With DFT-HSE06, we obtain for Pb4ZnS4Se (space group No. 160) a ΔEf of -0.55 eV/atom.

With AM05, we obtain for Ti2FeCoAl8 (space group No. 139) a ΔEf of -0.33 eV/atom.

Calculations on Cu2InGaSe3S (space group No. 1) with rSCAN (remark: doubtful: it includes the strain energy of another functional's geometry) yield a ΔEf of -0.59 eV/atom.

With DFT-PBEsol, we obtain for TiV3C2 (space group No. 156) a ΔEf of -0.55 eV/atom.

Calculations on BaLaHf2O6 (space group No. 123) with DFT (LDA) (remark: doubtful: it includes the strain energy of another functional's geometry) yield a ΔEf of -3.59 eV/atom.

Calculations on In4GaAsP4 (space group No. 44) with DFT-HSE06 (remark: doubtful: it includes the strain energy of another functional's geometry) yield a ΔEf of -0.35 eV/atom.

Calculations on Mg2ZnO3 (space group No. 12) with DFT-r2SCAN yield a ΔEf of -2.49 eV/atom.

Calculations on CaIn2O4 (space group No. 63) with SevenNet-l3i5+D3(BJ) (machine-learned potential) yield a ΔEf of -2.09 eV/atom.

With DFT-r2SCAN, we obtain for Ni2PdS4 (space group No. 65) (remark: doubtful: two programs disagree under PBEsol) a ΔEf of -0.28 eV/atom.

Calculations on Hf3SSeTe4 (space group No. 156) with SevenNet-0 (machine-learned potential) (remark: doubtful: it includes the strain energy of another functional's geometry) yield a ΔEf of -1.03 eV/atom.

Calculations on In5N2AsSb2 (space group No. 160) with DFT-PBEsol yield a ΔEf of 0.23 eV/atom.

With DFT-r2SCAN, we obtain for Rb3K2AgO2Te (space group No. 115) a ΔEf of -1.12 eV/atom.